Calculations on AlScLi<sub>2</sub>O<sub>4</sub> (#119) with DFT-HSE06 yield a computed band gap of 6.22 eV.